Ti6Ir7Al16 (Fm-3m) by r2SCAN -> ε′(633 nm) 0.51, imaginary part of the dielectric function at 633 nm 28
cubic LaPdPt4 (F-43m) by r2SCAN -> Pt 5d PDOS per atom integrated over occupied states 8.9, normalized first moment of the occupied Pt 5d projected density of states about EF -3.21 eV
triclinic Rb3LiTi7O16 (P1) by r2SCAN -> density-of-states mass of conduction electrons 9.8 m_e, effective density of states in the conduction band at room temperature 7.7e+20 cm⁻³, energy separation between the two lowest conduction bands 0.03 eV, hole mass 1.2 m_e, mh* (DOS) 2.6 m_e, Nv at room temperature 1e+20 cm⁻³
Nb2SbO6 (C2/c) by r2SCAN -> PDOS(EF) of niobium 4d orbitals per eV per atom of Nb 0.49, PDOS(EF) of antimony 5s orbitals per eV per atom of Sb 0.002, PDOS(EF) of antimony 5p orbitals per eV per atom of Sb 0.048, PDOS(EF) of oxygen 2p orbitals per eV per atom of O 0.026
monoclinic C6H11N9O10 (P2_1) by r2SCAN+rVV10 shifted to the HSE06 gap -> zero-frequency electronic refractive index 1.71, high-frequency relative permittivity 2.94, real part of the complex refractive index at 589 nm 1.76, birefringence Δn at long wavelengths 0.057, 589 nm birefringence 0.095, Abbe no. 19
tetragonal Hf4Rh3Cu (I4/mmm) by r2SCAN -> shear modulus μ 43.5 GPa, Young modulus 120 GPa, Poisson's ratio 0.38, mass density 13.1 g/cm3, K 158 GPa, universal elastic anisotropy (AU) 0.58
La3MnFeS7 (P63) by r2SCAN -> bulk modulus B 60 GPa
monoclinic NpAsSe (P2_1/m) by r2SCAN -> unscreened plasma frequency 0.73 eV, vF,rms 2.78 ×10⁵ m/s, product of resistivity and mean free path 292 ×10⁻¹⁶ Ω m², minimum plasma frequency 0.35 eV, largest intraband plasma frequency 1.13 eV, ρλ product along the best axis 131 ×10⁻¹⁶ Ω m²
monoclinic C2H12BI3N2 (P2_1/m) by r2SCAN+rVV10 -> c-axis hole effective mass 0.10 m_e, hole effective mass along the b axis 19 m_e
orthorhombic Nb6Cr5Al (Immm) by r2SCAN -> N(EF) 0.78 per eV per atom
orthorhombic NaInSeS (I2_12_12_1) by r2SCAN+rVV10 -> energy separation ΔE to the next valence band 0.34 eV
orthorhombic C5H6N2 (P2_12_12_1) by r2SCAN+rVV10 -> energy separation ΔE to the next valence band 0.00 eV
monoclinic TiNbAu6 (C2/m) by r2SCAN -> unsigned quadrupole coupling constant (QCC) of Nb 52.1 MHz, maximum niobium nuclear quadrupole resonance (NQR) frequency 8.69 MHz
monoclinic Cs2CrNp2S6 (C2/m) by r2SCAN+rVV10 -> atomic volume 29 Å3/atom
NiAu2Te2 (Ibam) by r2SCAN -> shortest Ni–Te distance 2.63 angstrom, shortest Ni–Au distance 2.69 angstrom
monoclinic TlLa(SeO3)2 (C2/c) by HSE06 -> computed smallest valence-to-conduction band separation at the same k-point 4.93 eV, computed band gap including spin-orbit coupling 4.81 eV, computed smallest direct gap including spin–orbit coupling (SOC) 4.83 eV